Relaxed structures from a DFT study of an adlayer of Cp on Al-terminated Ni2Al3(10-11)

They can include metastable forms and reference structures, such as a clean host or a free molecule. Learned potentials proposed many of the starting structures, and made any amorphous part.

A slab (Al96C40H40Ni48), relaxed in rev-vdW-DF2 with the first 80 atoms held:
224
Lattice="14.4624 0 0 -5.5086 13.3723 0 0 0 27.5" pbc="T T F"
Al 3.022 0.398 6
Al 11.372 2.069 6
Al 5.26 3.741 6
Al -0.852 5.412 6
Al 7.498 7.084 6
Al 1.386 8.755 6
Al 9.737 10.427 6
Al 3.625 12.099 6
Al 5.679 1.039 6.108
Al 8.526 1.554 6.054
Al -0.432 2.711 6.108
Al 2.414 3.226 6.054
Al 7.918 4.382 6.108
Al 10.764 4.897 6.054
Al 1.806 6.054 6.108
Al 4.652 6.569 6.054
Al 10.156 7.725 6.108
Al -1.46 8.24 6.054
Al 4.044 9.397 6.108
Al 6.891 9.912 6.054
Al -2.068 11.068 6.108
Al 0.779 11.583 6.054
Al 6.283 12.74 6.108
Al -5.333 13.255 6.054
Ni 1.365 1.507 7.418
Ni 9.716 3.178 7.418
Ni 3.604 4.85 7.418
Ni -2.508 6.521 7.418
Ni 5.842 8.193 7.418
Ni -0.27 9.864 7.418
Ni 8.081 11.536 7.418
Ni 1.969 13.207 7.418
Ni 10.133 0.478 7.528
Ni 4.022 2.149 7.528
Ni 12.372 3.821 7.528
Ni 6.26 5.492 7.528
Ni 0.148 7.164 7.528
Ni 8.498 8.835 7.528
Ni 2.386 10.507 7.528
Ni -3.725 12.178 7.528
Al 5.819 0.945 8.839
Al -0.292 2.617 8.839
Al 8.058 4.288 8.839
Al 1.946 5.96 8.839
Al 10.296 7.631 8.839
Al 4.184 9.303 8.839
Al -1.928 10.974 8.839
Al 6.423 12.646 8.839
Al 2.973 0.43 8.892
Al 8.477 1.587 8.946
Al 11.324 2.102 8.892
Al 2.365 3.258 8.946
Al 5.212 3.773 8.892
Al 10.716 4.929 8.946
Al -0.9 5.445 8.892
Al 4.604 6.601 8.946
Al 7.45 7.116 8.892
Al -1.508 8.273 8.946
Al 1.338 8.788 8.892
Al 6.843 9.944 8.946
Al 9.689 10.459 8.892
Al 0.73 11.616 8.946
Al 3.577 12.131 8.892
Al -5.381 13.287 8.946
Ni 10.275 0.383 10.257
Ni 4.163 2.054 10.257
Ni 12.514 3.726 10.257
Ni 6.402 5.397 10.257
Ni 0.29 7.069 10.257
Ni 8.64 8.74 10.257
Ni 2.529 10.412 10.257
Ni -3.583 12.083 10.257
Ni 12.932 1.025 10.366
Ni 6.82 2.696 10.366
Ni 0.708 4.368 10.366
Ni 9.058 6.04 10.366
Ni 2.946 7.711 10.366
Ni -3.166 9.383 10.366
Ni 5.185 11.054 10.366
Ni -0.927 12.726 10.366
Al 6.966 9.876 11.609
Al 2.901 0.514 11.658
Al 5.8 0.97 11.686
Al 8.603 1.483 11.673
Al 11.264 2.099 11.745
Al 2.486 3.186 11.685
Al 8.032 4.305 11.718
Al 10.863 4.812 11.697
Al -0.964 5.514 11.676
Al 4.716 6.5 11.661
Al 7.392 7.162 11.715
Al 10.268 7.651 11.725
Al -1.364 8.207 11.685
Al -1.945 10.978 11.696
Al 0.89 11.514 11.684
Al -5.252 13.194 11.703
Al -0.362 2.655 11.792
Al 5.149 3.79 11.803
Al 1.894 5.987 11.769
Al 1.282 8.79 11.81
Al 4.121 9.34 11.75
Al 9.655 10.491 11.78
Al 3.556 12.179 11.824
Al 6.39 12.67 11.759
Ni 6.946 2.633 13.112
Ni 9.199 5.934 13.086
Ni -0.787 12.656 13.067
Ni 9.671 3.195 13.186
Ni 0.875 4.223 13.235
Ni -2.59 6.587 13.2
Ni 3.082 7.642 13.168
Ni 5.757 8.242 13.161
Ni -3.026 9.251 13.215
Ni -0.329 9.947 13.215
Ni 5.348 10.908 13.155
Ni 1.816 13.248 13.219
Ni 13.075 0.906 13.262
Ni 1.246 1.549 13.259
Ni 3.509 4.891 13.276
Ni 8.061 11.577 13.257
Al 2.848 0.152 14.203
Al -0.978 5.26 14.282
Al 7.267 9.63 14.278
Al 5.576 1.111 14.437
Al 11.442 2.231 14.449
Al 7.373 6.892 14.392
Al -2 11.039 14.447
Al 8.53 1.485 14.489
Al 2.636 3.067 14.532
Al 5.446 4.017 14.531
Al 4.719 6.539 14.467
Al -1.285 8.129 14.53
Al 1.574 9.056 14.518
Al 3.415 11.894 14.537
Al 6.317 12.589 14.527
Al 8.097 4.294 14.566
Al 10.847 4.873 14.643
Al 1.794 6.051 14.579
Al 10.105 7.669 14.566
Al 9.799 10.451 14.561
Al 4.263 9.343 14.731
Al 0.724 11.617 14.729
Al -5.242 13.123 14.668
Al -0.334 2.61 14.79
C 4.838 1.909 16.191
C 3.348 2.327 16.333
C 0.981 8.216 16.283
C 3.951 12.884 16.282
C 9.036 1.002 16.388
C 5.492 12.911 16.357
C 5.533 3.259 16.462
C 8.684 4.725 16.548
C 10.068 5.39 16.468
C 1.401 6.77 16.519
C 9.795 6.92 16.487
C -0.532 8.16 16.477
H 5.99 9.55 16.506
H 2.68 1.488 16.59
H 0.654 3.718 16.58
H 5.536 6.924 16.616
C 11.363 0.915 16.731
H -3.298 10.746 16.725
C -4.359 10.999 16.727
H 0.876 13.05 16.705
C 10.264 1.732 16.755
H 6.583 3.169 16.77
C 8.333 7.031 16.779
H -1.002 9.101 16.804
C 5.003 9.126 16.763
C 0.392 12.067 16.803
H -1.781 12.746 16.75
C -0.129 2.995 16.872
H 12.532 4.375 16.879
C 7.754 5.788 16.877
H 2.43 6.634 16.88
C -4.833 12.38 16.851
H -4.144 13.222 16.928
H 5.066 1.221 17.034
H 8.172 1.198 17.046
H 12.366 1.251 16.985
H 7.804 7.947 17.037
H 5.932 12.125 16.986
H 10.311 2.779 17.051
H 8.584 3.806 17.139
C 4.92 7.696 17.075
H 1.433 8.857 17.068
C -1.043 12.037 17.123
H 3.513 12.323 17.12
H 6.724 5.601 17.171
H 10.438 7.468 17.197
C 3.383 3.423 17.338
H 10.711 5.091 17.313
C 0.343 6.197 17.347
C -0.775 6.983 17.306
C -1.355 3.622 17.405
C 4.632 3.949 17.399
C 9.147 10.184 17.384
H 9.262 9.12 17.544
C 8.409 12.321 17.57
H -1.724 6.75 17.794
C 4.274 9.775 17.839
H 2.063 10.952 17.832
C 8.09 10.983 17.845
C 1.001 11.166 17.771
H 2.511 3.789 17.88
H 0.424 5.272 17.912
H 7.841 13.187 17.887
H 1.242 1.556 17.993
C 0.307 2.107 17.963
H 4.921 4.798 18.021
H 4.218 10.85 17.985
C 4.109 7.527 18.184
C -1.244 11.14 18.163
H 7.197 10.628 18.36
C 12.828 3.109 18.643
H 3.825 6.579 18.639
C 0.019 10.605 18.559
H -2.202 10.899 18.624
C 3.71 8.815 18.654
C -0.595 2.171 18.994
H 11.964 3.354 19.261
H 0.17 9.851 19.332
H 3.07 9 19.516
H -0.531 1.619 19.931

A slab (Al96C40H40Ni48), relaxed in rev-vdW-DF2 with the first 80 atoms held:
224
Lattice="14.4624 0 0 -5.5086 13.3723 0 0 0 27.5" pbc="T T F"
Al 3.022 0.398 6
Al 11.372 2.069 6
Al 5.26 3.741 6
Al -0.852 5.412 6
Al 7.498 7.084 6
Al 1.386 8.755 6
Al 9.737 10.427 6
Al 3.625 12.099 6
Al 5.679 1.039 6.108
Al 8.526 1.554 6.054
Al -0.432 2.711 6.108
Al 2.414 3.226 6.054
Al 7.918 4.382 6.108
Al 10.764 4.897 6.054
Al 1.806 6.054 6.108
Al 4.652 6.569 6.054
Al 10.156 7.725 6.108
Al -1.46 8.24 6.054
Al 4.044 9.397 6.108
Al 6.891 9.912 6.054
Al -2.068 11.068 6.108
Al 0.779 11.583 6.054
Al 6.283 12.74 6.108
Al -5.333 13.255 6.054
Ni 1.365 1.507 7.418
Ni 9.716 3.178 7.418
Ni 3.604 4.85 7.418
Ni -2.508 6.521 7.418
Ni 5.842 8.193 7.418
Ni -0.27 9.864 7.418
Ni 8.081 11.536 7.418
Ni 1.969 13.207 7.418
Ni 10.133 0.478 7.528
Ni 4.022 2.149 7.528
Ni 12.372 3.821 7.528
Ni 6.26 5.492 7.528
Ni 0.148 7.164 7.528
Ni 8.498 8.835 7.528
Ni 2.386 10.507 7.528
Ni -3.725 12.178 7.528
Al 5.819 0.945 8.839
Al -0.292 2.617 8.839
Al 8.058 4.288 8.839
Al 1.946 5.96 8.839
Al 10.296 7.631 8.839
Al 4.184 9.303 8.839
Al -1.928 10.974 8.839
Al 6.423 12.646 8.839
Al 2.973 0.43 8.892
Al 8.477 1.587 8.946
Al 11.324 2.102 8.892
Al 2.365 3.258 8.946
Al 5.212 3.773 8.892
Al 10.716 4.929 8.946
Al -0.9 5.445 8.892
Al 4.604 6.601 8.946
Al 7.45 7.116 8.892
Al -1.508 8.273 8.946
Al 1.338 8.788 8.892
Al 6.843 9.944 8.946
Al 9.689 10.459 8.892
Al 0.73 11.616 8.946
Al 3.577 12.131 8.892
Al -5.381 13.287 8.946
Ni 10.275 0.383 10.257
Ni 4.163 2.054 10.257
Ni 12.514 3.726 10.257
Ni 6.402 5.397 10.257
Ni 0.29 7.069 10.257
Ni 8.64 8.74 10.257
Ni 2.529 10.412 10.257
Ni -3.583 12.083 10.257
Ni 12.932 1.025 10.366
Ni 6.82 2.696 10.366
Ni 0.708 4.368 10.366
Ni 9.058 6.04 10.366
Ni 2.946 7.711 10.366
Ni -3.166 9.383 10.366
Ni 5.185 11.054 10.366
Ni -0.927 12.726 10.366
Al 6.96 9.863 11.634
Al 0.836 11.527 11.647
Al -5.254 13.226 11.626
Al 8.627 1.493 11.705
Al 11.263 2.156 11.712
Al 2.494 3.154 11.674
Al 8.043 4.298 11.697
Al 10.858 4.858 11.659
Al 1.921 5.972 11.727
Al 4.727 6.516 11.653
Al 7.385 7.157 11.721
Al 10.263 7.676 11.724
Al -1.379 8.184 11.67
Al 9.62 10.515 11.681
Al 3.498 12.159 11.697
Al 2.93 0.459 11.776
Al 5.766 0.975 11.765
Al -0.372 2.638 11.763
Al 5.171 3.796 11.754
Al -0.936 5.497 11.79
Al 1.273 8.818 11.754
Al 4.121 9.357 11.774
Al -1.978 11.013 11.769
Al 6.332 12.693 11.786
Ni 0.812 4.241 13.147
Ni 9.211 5.97 13.145
Ni 13.091 0.87 13.213
Ni 1.279 1.575 13.199
Ni 6.991 2.575 13.201
Ni 3.557 4.856 13.225
Ni -2.612 6.577 13.189
Ni 3.09 7.634 13.196
Ni 5.753 8.27 13.226
Ni -2.984 9.297 13.195
Ni -0.351 9.911 13.244
Ni 5.393 10.909 13.224
Ni 7.997 11.604 13.162
Ni -0.765 12.622 13.214
Ni 1.952 13.303 13.243
Ni 9.617 3.207 13.254
Al 11.339 1.997 14.339
Al 9.776 10.459 14.292
Al 3.735 12.198 14.314
Al 7.934 4.421 14.43
Al 4.827 6.462 14.427
Al 7.472 7.057 14.386
Al 7.221 9.735 14.405
Al 1.086 11.434 14.383
Al -5.043 13.079 14.366
Al 3.014 0.427 14.486
Al 5.346 3.847 14.479
Al 10.89 4.788 14.485
Al -0.958 5.279 14.53
Al 1.87 5.974 14.471
Al -1.361 8.119 14.518
Al 1.412 8.819 14.49
Al 5.801 0.937 14.588
Al 2.446 3.178 14.558
Al 10.158 7.727 14.557
Al -0.399 2.555 14.693
Al 4.084 9.379 14.706
Al -1.977 11.08 14.702
Al 6.39 12.616 14.748
Al 8.636 1.521 14.806
C 3.565 1.42 16.242
C -0.361 6.088 16.334
C 5.104 1.542 16.375
C 1.186 6.123 16.378
C -0.787 7.583 16.421
C 2.995 2.835 16.497
C 5.333 2.994 16.649
H 5.407 9.919 16.552
H 8.526 10.62 16.575
C 10.038 7.414 16.732
C 1.548 7.492 16.732
C 0.459 8.326 16.746
C 4.574 9.215 16.748
H -1.743 9.712 16.694
C 6.969 12.279 16.732
H 7.681 13.129 16.659
C -0.389 2.698 16.787
H 0.263 3.588 16.774
C 4.141 3.668 16.802
C 10.627 6.098 16.835
H 5.807 7.295 16.751
C -1.908 10.795 16.778
H 3.389 12.479 16.834
C 8.802 1.379 16.937
H 9.885 1.596 16.862
H 11.694 5.901 16.898
H 3.157 0.679 16.953
H 6.301 3.387 16.955
C 9.606 5.16 17.02
H 1.681 5.348 16.983
C 8.618 7.231 16.963
H 2.564 7.796 16.955
H 12.103 3.777 17.131
H 4.064 4.721 17.093
C 8.362 5.864 17.11
H -1.602 7.771 17.138
H 7.903 8.039 17.11
H 10.567 8.318 17.051
H 0.493 9.365 17.074
C 7.638 11.004 17.071
H 5.542 0.904 17.159
H 2.15 2.937 17.185
H 9.758 4.094 17.171
H -0.755 5.519 17.194
C 5.027 7.894 17.222
H 0.224 11.522 17.175
H 7.39 5.424 17.332
C 2.973 13.364 17.318
H 1.119 1.091 17.411
C 12.763 2.959 17.411
H -4.112 10.741 17.351
C -0.837 11.56 17.435
C -3.124 11.165 17.515
C 0.153 1.567 17.568
C 3.682 9.686 17.812
H 3.186 10.654 17.82
C 6.019 12.471 17.827
H 5.37 13.333 17.934
C 8.119 2.181 17.971
H 8.188 3.259 18.086
C 7.11 10.513 18.248
C 12.554 2.066 18.43
C 4.424 7.615 18.43
C -1.387 12.345 18.417
C 2.137 13.358 18.402
C 13.707 1.206 18.529
C -2.808 12.101 18.467
C 6.097 11.417 18.706
C 7.432 1.351 18.816
C 3.594 8.731 18.797
H 7.403 9.592 18.752
H 1.72 12.477 18.891
H 4.555 6.706 19.018
H -0.851 13.054 19.048
H 11.672 2.016 19.068
H 13.811 0.377 19.229
H -3.507 12.576 19.156
H 5.486 11.278 19.596
H 6.822 1.665 19.663
H 2.981 8.791 19.696

A slab (Al96C40H40Ni48), relaxed in rev-vdW-DF2 with the first 80 atoms held:
224
Lattice="14.4624 0 0 -5.5086 13.3723 0 0 0 27.5" pbc="T T F"
Al 3.022 0.398 6
Al 11.372 2.069 6
Al 5.26 3.741 6
Al -0.852 5.412 6
Al 7.498 7.084 6
Al 1.386 8.755 6
Al 9.737 10.427 6
Al 3.625 12.099 6
Al 5.679 1.039 6.107
Al 8.526 1.554 6.054
Al -0.432 2.711 6.107
Al 2.414 3.226 6.054
Al 7.918 4.382 6.107
Al 10.764 4.897 6.054
Al 1.806 6.054 6.107
Al 4.652 6.569 6.054
Al 10.156 7.725 6.107
Al -1.46 8.24 6.054
Al 4.044 9.397 6.107
Al 6.891 9.912 6.054
Al -2.068 11.068 6.107
Al 0.779 11.583 6.054
Al 6.283 12.74 6.107
Al -5.333 13.255 6.054
Ni 1.365 1.507 7.418
Ni 9.716 3.178 7.418
Ni 3.604 4.85 7.418
Ni -2.508 6.521 7.418
Ni 5.842 8.193 7.418
Ni -0.27 9.864 7.418
Ni 8.081 11.536 7.418
Ni 1.969 13.207 7.418
Ni 10.133 0.478 7.528
Ni 4.022 2.149 7.528
Ni 12.372 3.821 7.528
Ni 6.26 5.492 7.528
Ni 0.148 7.164 7.528
Ni 8.498 8.835 7.528
Ni 2.386 10.507 7.528
Ni -3.725 12.178 7.528
Al 5.819 0.945 8.839
Al -0.292 2.617 8.839
Al 8.058 4.288 8.839
Al 1.946 5.96 8.839
Al 10.296 7.631 8.839
Al 4.184 9.303 8.839
Al -1.928 10.974 8.839
Al 6.423 12.646 8.839
Al 2.973 0.43 8.892
Al 8.477 1.587 8.946
Al 11.324 2.102 8.892
Al 2.365 3.258 8.946
Al 5.212 3.773 8.892
Al 10.716 4.929 8.946
Al -0.9 5.445 8.892
Al 4.604 6.601 8.946
Al 7.45 7.116 8.892
Al -1.508 8.273 8.946
Al 1.338 8.788 8.892
Al 6.843 9.944 8.946
Al 9.689 10.459 8.892
Al 0.73 11.616 8.946
Al 3.577 12.131 8.892
Al -5.381 13.287 8.946
Ni 10.275 0.383 10.257
Ni 4.163 2.054 10.257
Ni 12.514 3.726 10.257
Ni 6.402 5.397 10.257
Ni 0.29 7.069 10.257
Ni 8.64 8.74 10.257
Ni 2.529 10.412 10.257
Ni -3.583 12.083 10.257
Ni 12.932 1.025 10.366
Ni 6.82 2.696 10.366
Ni 0.708 4.368 10.366
Ni 9.058 6.04 10.366
Ni 2.946 7.711 10.366
Ni -3.166 9.383 10.366
Ni 5.185 11.054 10.366
Ni -0.927 12.726 10.366
Al 2.911 0.516 11.667
Al 5.79 0.955 11.722
Al 8.618 1.505 11.672
Al -0.331 2.65 11.733
Al 2.499 3.186 11.668
Al 8.013 4.327 11.73
Al 10.861 4.83 11.663
Al -0.944 5.499 11.735
Al 4.731 6.509 11.656
Al 7.378 7.169 11.692
Al 10.258 7.673 11.747
Al -1.383 8.186 11.677
Al 6.981 9.871 11.705
Al 9.614 10.493 11.713
Al 0.849 11.507 11.666
Al 6.37 12.664 11.744
Al -5.252 13.188 11.7
Al 11.271 2.115 11.776
Al 5.174 3.78 11.792
Al 1.901 5.978 11.759
Al 1.279 8.802 11.779
Al 4.137 9.341 11.752
Al -1.996 10.998 11.762
Al 3.524 12.181 11.761
Ni 13.051 0.933 13.147
Ni 6.956 2.619 13.116
Ni 9.219 5.952 13.072
Ni 3.093 7.606 13.137
Ni 1.251 1.545 13.193
Ni 9.637 3.239 13.153
Ni 0.894 4.241 13.235
Ni 3.584 4.856 13.244
Ni -2.587 6.567 13.186
Ni 5.791 8.325 13.233
Ni -3.037 9.279 13.227
Ni -0.373 9.888 13.205
Ni 5.331 10.915 13.244
Ni -0.816 12.606 13.167
Ni 8.002 11.6 13.255
Ni 1.875 13.259 13.258
Al 2.731 0.038 14.205
Al 7.477 7.063 14.301
Al 9.846 10.643 14.344
Al -0.951 5.268 14.43
Al 4.844 6.52 14.438
Al 5.604 1.037 14.474
Al 8.547 1.562 14.517
Al 11.366 2.182 14.495
Al 2.682 2.992 14.475
Al 5.47 3.966 14.535
Al 10.884 4.825 14.543
Al -1.407 8.126 14.538
Al 1.397 8.817 14.495
Al 0.871 11.473 14.5
Al 3.479 11.91 14.472
Al 6.306 12.703 14.501
Al -0.433 2.662 14.588
Al 8.098 4.398 14.607
Al 1.993 5.951 14.563
Al 10.137 7.623 14.659
Al 4.056 9.257 14.654
Al 7.136 9.873 14.717
Al -1.912 10.958 14.715
Al -5.376 13.274 14.714
C 4.925 1.892 16.18
C 10.68 1.309 16.265
C 3.423 2.251 16.305
C 0.83 7.892 16.263
C 5.645 13.209 16.338
C 9.138 1.231 16.428
C 10.227 5.248 16.434
C 1.464 6.501 16.449
C -0.707 7.666 16.379
H 0.966 2.808 16.509
C 5.575 3.256 16.476
H 9.806 9.589 16.525
H 5.16 9.661 16.535
H 2.803 1.385 16.574
C 8.808 4.709 16.587
H 1.259 0.293 16.75
C 0.078 2.19 16.678
C -0.852 6.207 16.683
C 10.109 6.746 16.698
H 7.321 8.712 16.678
C 4.336 8.952 16.725
C 4.449 12.422 16.702
C 0.256 0.731 16.814
H 6.623 3.218 16.796
C 0.384 5.616 16.818
C 7.548 9.787 16.841
C -1.692 10.878 16.808
C 3.334 13.215 16.779
H 5.68 7.119 16.854
H -2.126 9.875 16.921
H 5.171 1.189 17.005
H 8.746 3.709 17.03
H -1.784 5.749 17.012
H 2.385 6.437 17.044
H 0.512 10.339 16.985
H 4.492 11.391 17.035
H 6.494 13.023 17.013
H 11.133 1.926 17.062
H 8.666 1.958 17.103
H 0.541 4.59 17.143
H 10.915 4.754 17.149
H 1.2 8.563 17.053
C 8.985 9.976 17.136
H 2.34 12.865 17.062
H 10.976 7.236 17.164
C 4.807 7.657 17.229
H -1.174 8.277 17.169
C -0.276 11.071 17.151
C 3.404 3.354 17.301
C 8.079 5.756 17.306
C 4.635 3.923 17.382
C 8.827 6.893 17.402
C -2.388 11.967 17.479
H -3.468 12.071 17.492
C -0.876 2.568 17.672
H 7.082 5.627 17.73
C 3.353 9.398 17.71
H 2.794 10.332 17.663
H -1.254 3.578 17.838
H 2.514 3.704 17.828
C 13.87 0.324 17.878
C -0.169 12.218 17.923
H 4.886 4.793 17.987
H 8.533 7.781 17.953
C 6.893 10.213 18.097
C -1.473 12.769 18.127
H 8.271 12.679 18.246
H 5.831 10.152 18.317
H 0.749 12.625 18.346
C 13.176 1.436 18.378
C 4.115 7.356 18.387
C 9.144 10.451 18.415
H 3.812 0.3 18.692
C 3.216 8.433 18.681
H -4.371 10.652 18.914
H 4.241 6.471 19.008
C 7.843 10.588 19.012
H 12.419 1.412 19.161
H 2.525 8.466 19.523
H 7.647 10.926 20.03

A slab (Al96C40H40Ni48), relaxed in rev-vdW-DF2 with the first 80 atoms held:
224
Lattice="14.4624 0 0 -5.5086 13.3723 0 0 0 27.5" pbc="T T F"
Al 3.022 0.398 6
Al 11.372 2.069 6
Al 5.26 3.741 6
Al -0.852 5.412 6
Al 7.498 7.084 6
Al 1.386 8.755 6
Al 9.737 10.427 6
Al 3.625 12.099 6
Al 5.679 1.039 6.108
Al 8.526 1.554 6.054
Al -0.432 2.711 6.108
Al 2.414 3.226 6.054
Al 7.918 4.382 6.108
Al 10.764 4.897 6.054
Al 1.806 6.054 6.108
Al 4.652 6.569 6.054
Al 10.156 7.725 6.108
Al -1.46 8.24 6.054
Al 4.044 9.397 6.108
Al 6.891 9.912 6.054
Al -2.068 11.068 6.108
Al 0.779 11.583 6.054
Al 6.283 12.74 6.108
Al -5.333 13.255 6.054
Ni 1.365 1.507 7.418
Ni 9.716 3.178 7.418
Ni 3.604 4.85 7.418
Ni -2.508 6.521 7.418
Ni 5.842 8.193 7.418
Ni -0.27 9.864 7.418
Ni 8.081 11.536 7.418
Ni 1.969 13.207 7.418
Ni 10.133 0.478 7.528
Ni 4.022 2.149 7.528
Ni 12.372 3.821 7.528
Ni 6.26 5.492 7.528
Ni 0.148 7.164 7.528
Ni 8.498 8.835 7.528
Ni 2.386 10.507 7.528
Ni -3.725 12.178 7.528
Al 5.819 0.945 8.839
Al -0.292 2.617 8.839
Al 8.058 4.288 8.839
Al 1.946 5.96 8.839
Al 10.296 7.631 8.839
Al 4.184 9.303 8.839
Al -1.928 10.974 8.839
Al 6.423 12.646 8.839
Al 2.973 0.43 8.892
Al 8.477 1.587 8.946
Al 11.324 2.102 8.892
Al 2.365 3.258 8.946
Al 5.212 3.773 8.892
Al 10.716 4.929 8.946
Al -0.9 5.445 8.892
Al 4.604 6.601 8.946
Al 7.45 7.116 8.892
Al -1.508 8.273 8.946
Al 1.338 8.788 8.892
Al 6.843 9.944 8.946
Al 9.689 10.459 8.892
Al 0.73 11.616 8.946
Al 3.577 12.131 8.892
Al -5.381 13.287 8.946
Ni 10.275 0.383 10.257
Ni 4.163 2.054 10.257
Ni 12.514 3.726 10.257
Ni 6.402 5.397 10.257
Ni 0.29 7.069 10.257
Ni 8.64 8.74 10.257
Ni 2.529 10.412 10.257
Ni -3.583 12.083 10.257
Ni 12.932 1.025 10.366
Ni 6.82 2.696 10.366
Ni 0.708 4.368 10.366
Ni 9.058 6.04 10.366
Ni 2.946 7.711 10.366
Ni -3.166 9.383 10.366
Ni 5.185 11.054 10.366
Ni -0.927 12.726 10.366
Al 2.473 3.17 11.611
Al 4.72 6.523 11.632
Al 6.975 9.869 11.646
Al 0.871 11.51 11.644
Al -5.254 13.211 11.65
Al 5.786 0.965 11.696
Al 8.603 1.496 11.673
Al 5.147 3.815 11.741
Al 8.041 4.304 11.713
Al 10.856 4.819 11.697
Al -0.971 5.52 11.66
Al 7.385 7.154 11.708
Al 10.267 7.65 11.734
Al -1.373 8.195 11.676
Al -1.97 10.977 11.735
Al 2.932 0.458 11.787
Al 11.251 2.111 11.779
Al -0.361 2.667 11.782
Al 1.89 6.008 11.766
Al 1.296 8.786 11.784
Al 4.122 9.343 11.771
Al 9.652 10.483 11.775
Al 3.548 12.175 11.789
Al 6.389 12.673 11.752
Ni 6.929 2.623 13.128
Ni -0.788 12.613 13.067
Ni 13.095 0.943 13.222
Ni 1.272 1.543 13.22
Ni 0.895 4.243 13.173
Ni 3.52 4.916 13.212
Ni 9.212 5.933 13.15
Ni -2.605 6.556 13.217
Ni 3.159 7.595 13.215
Ni 5.771 8.267 13.215
Ni -2.997 9.228 13.246
Ni -0.332 9.883 13.173
Ni 5.332 10.938 13.172
Ni 8.047 11.562 13.224
Ni 1.87 13.275 13.159
Ni 9.627 3.27 13.297
Al -1.002 5.166 14.229
Al 2.73 2.996 14.3
Al 7.558 7.177 14.336
Al 4.985 6.362 14.378
Al 7.126 9.795 14.437
Al 2.975 0.294 14.546
Al 5.651 0.982 14.494
Al 8.541 1.518 14.489
Al 11.53 2.327 14.467
Al 5.23 3.703 14.481
Al 7.823 4.46 14.507
Al -1.216 8.041 14.535
Al 1.538 8.965 14.465
Al 9.791 10.44 14.549
Al -1.941 10.986 14.548
Al 0.869 11.537 14.48
Al 3.493 11.993 14.503
Al 6.383 12.66 14.513
Al -5.141 13.093 14.452
Al 1.843 6.008 14.599
Al 10.161 7.678 14.608
Al 10.792 4.905 14.704
Al 4.188 9.322 14.739
Al -0.226 2.613 14.784
C 1.025 8.172 16.254
C 4.044 12.961 16.254
C 5.585 13.077 16.307
C 9.049 1.05 16.389
H 0.618 4.014 16.437
C -1.759 13.209 16.405
C 5.179 0.431 16.463
C 1.59 6.765 16.521
H -2.914 7.797 16.455
C -0.48 8.003 16.518
C -1.572 11.662 16.469
H 6.756 2.408 16.644
H 12.086 5.353 16.557
H 5.074 10.547 16.553
C 11.388 1.106 16.674
C 10.234 1.841 16.739
C 6.551 3.465 16.743
C 7.552 4.492 16.741
C 9.683 10.505 16.686
C -0.13 11.471 16.743
C 0.286 3.018 16.78
C 11.048 5.648 16.779
C 10.753 7.102 16.767
C 4.456 9.671 16.813
C 0.548 12.669 16.769
H 2.313 1.994 16.876
H 2.641 6.779 16.862
H -0.978 8.915 16.892
H -3.868 9.929 16.88
H 12.37 1.472 16.978
H 10.191 2.893 17.011
C 5.297 4.053 16.979
H 8.604 4.307 16.958
H 1.454 8.836 17.03
H 8.125 8.91 17.046
H 0.321 10.52 17.028
H 6.044 12.365 16.997
H 1.603 12.76 17.028
H 8.209 1.197 17.083
H 4.358 3.522 17.137
C 6.875 5.708 17.102
C 8.394 9.961 17.091
C -4.83 11.909 17.08
H 3.695 12.364 17.11
H -3.997 12.604 17.055
H 5.285 1.278 17.153
C 5.511 5.451 17.206
H 6.119 8.194 17.193
H -2.21 11.152 17.207
H 3.157 0.196 17.26
H 7.382 6.654 17.284
C 1.366 2.211 17.369
C 0.635 6.185 17.48
H 4.74 6.169 17.467
C -0.539 6.872 17.466
C 5.186 8.626 17.539
H 2.567 10.745 17.491
C 8.394 12.176 17.644
C 3.319 9.987 17.694
C 7.638 10.965 17.671
C -0.733 3.081 17.836
H 12.814 3.666 17.777
C 10.488 5.151 18
C 10.04 7.376 17.963
H 8.076 13.144 18.028
H 0.841 5.324 18.117
H -1.397 6.64 18.097
H 6.65 10.825 18.108
H 9.72 8.356 18.303
H 10.579 4.133 18.378
C 0.987 1.786 18.616
C 9.854 6.186 18.685
C 4.515 8.317 18.695
C 3.355 9.167 18.792
C -0.322 2.327 18.905
H 1.562 1.144 19.282
H 4.804 7.561 19.425
H 9.316 6.094 19.627
H 2.621 9.141 19.597
H -0.882 2.159 19.825
